Computed values

| compound | space group | system | functional | remark | result |
|---|---|---|---|---|---|
| CaAu2Al | P63/mmc | cell parameters taken from CaCu2Al | HLE17 | - | DOS within ~0.2 eV of E_F 0.466 states/eV per atom |
| AuAl8 | I4/mmm | -0.75% biaxial strain in the (100) plane | GGA-PBEsol | - | DOS within ~0.2 eV of E_F 0.333 states/eV per atom; E_strained − E_unstrained 1.008 meV per atom; half-trace of the in-plane stress tensor (compression negative) -1.412 GPa |
| MoAu8 | I4/mmm | on the lattice of MoIr8 | r²SCAN | - | DOS within ~0.2 eV of E_F 0.565 states/eV per atom; DOS spin polarization near E_F -2.12 %; largest local magnetic moment (spin contribution) 1.633 μB |
| WCo2Ni | P4/mmm | - | HSE | doubtful: the average over energy may be far from the value at the Fermi level itself, and can even change the other way | DOS within ~0.2 eV of E_F 0.223 states/eV per atom |
| ZrSi | Cmmm | on the lattice of TaSi | GGA-PBEsol | - | DOS within ~0.2 eV of E_F 0.486 states/eV per atom; mean Fermi speed 4.940 10⁵ m/s |
| Mg2ZrRh4Ge | P4/mmm | - | r²SCAN | - | DOS within ~0.2 eV of E_F 0.255 states/eV per atom |
| MgCdHg2Te4 | I-4m2 | - | r²SCAN | - | DOS within ~0.2 eV of E_F 0.417 states/eV per atom |
| InGa2 | I4/mmm | +3% uniaxial strain along [100] | GGA-PBEsol | doubtful: the k-mesh, or the interpolation on it, may be too coarse | DOS within ~0.2 eV of E_F 0.392 states/eV per atom; mean Fermi speed 12.16 10⁵ m/s; E_strained − E_unstrained 2.216 meV per atom; uniaxial stress (tension positive) 0.682 GPa |
| SrHg3Ga | I4mm | - | HSE | - | DOS within ~0.2 eV of E_F 0.360 states/eV per atom |
| TiPtNi2Si4 | Pm | uniaxial [001] strain of -3%, laterally clamped | r²SCAN | - | DOS within ~0.2 eV of E_F 0.497 states/eV per atom; E_strained − E_unstrained 9.462 meV per atom; uniaxial stress (tension positive) -7.316 GPa |
| Hf2NbB4 | Immm | - | MS0 | - | DOS within ~0.2 eV of E_F 0.325 states/eV per atom |
| Pd6SbTe2 | I4mm | -1% biaxial strain parallel to (001) | r²SCAN | - | DOS within ~0.2 eV of E_F 0.532 states/eV per atom; E_strained − E_unstrained 1.534 meV per atom; half-trace of the in-plane stress tensor (compression negative) -1.004 GPa |
| NbCo2Al3 | P4/mmm | - | HSE | - | DOS within ~0.2 eV of E_F 0.242 states/eV per atom |
| CaMnPH | P63mc | cell parameters taken from CaCdPH | WC | - | DOS within ~0.2 eV of E_F 0.396 states/eV per atom; DOS spin polarization near E_F -45.44 %; largest local magnetic moment (spin contribution) 4.182 μB |
| RhPd3 | Cmmm | - | GGA-PBEsol | - | DOS within ~0.2 eV of E_F 1.865 states/eV per atom; mean Fermi speed 2.689 10⁵ m/s; G_H 79.64 GPa; polycrystalline Young's modulus (Hill) 213.8 GPa; Poisson's ratio (Voigt–Reuss–Hill average) 0.343; polycrystalline longitudinal elastic wave velocity v_l 5.205 km/s |
| AsP | C2/m | - | GGA-PBEsol | - | DOS within ~0.2 eV of E_F 0.108 states/eV per atom; G_H 47.49 GPa; polycrystalline Young's modulus (Hill) 112.7 GPa; Poisson's ratio (Voigt–Reuss–Hill average) 0.187; polycrystalline longitudinal elastic wave velocity v_l 5.059 km/s; transverse wave speed c_T in a polycrystalline solid 3.139 km/s |
| IrCo3 | P-6m2 | - | DFT-LDA | not the ground state; doubtful: the average over energy may be far from the value at the Fermi level itself, and can even change the other way | DOS within ~0.2 eV of E_F 1.297 states/eV per atom |
| Ni3Pt2Ag | Cm | cell parameters taken from Ru3Pt2Ag | r²SCAN | - | DOS within ~0.2 eV of E_F 0.803 states/eV per atom; DOS spin polarization near E_F -62.48 %; largest local magnetic moment (spin contribution) 1.009 μB |
| Nb4Fe5Ge | P4/mmm | - | TPSS | - | DOS within ~0.2 eV of E_F 0.841 states/eV per atom; DOS spin polarization near E_F 44.45 %; largest local magnetic moment (spin contribution) 1.390 μB |
| ordered YAs0.5Sb0.5 | P3m1 | - | HSE | - | DOS within ~0.2 eV of E_F 0.107 states/eV per atom |
| Nb4FeCu3 | P4/mmm | - | GGA-PBEsol | - | DOS within ~0.2 eV of E_F 1.013 states/eV per atom; G_H 54.77 GPa; polycrystalline Young's modulus (Hill) 149.6 GPa; single-crystal elastic constant C11 250.5 GPa; single-crystal elastic constant C12 138.5 GPa; single-crystal elastic constant C13 161.9 GPa |
| V6WFe | Amm2 | +1% biaxial strain parallel to (001) | HSE | - | DOS within ~0.2 eV of E_F 0.722 states/eV per atom; E_strained − E_unstrained 2.426 meV per atom; half-trace of the in-plane stress tensor (compression negative) 2.827 GPa |
| NbSn2Se3S3 | R3 | - | r2SCAN-L | - | DOS within ~0.2 eV of E_F 0.241 states/eV per atom |
| Lu2Mo2C3 | C2/m | +1.5% biaxial strain parallel to (001) | PBEsol+SOC | - | DOS within ~0.2 eV of E_F 0.325 states/eV per atom |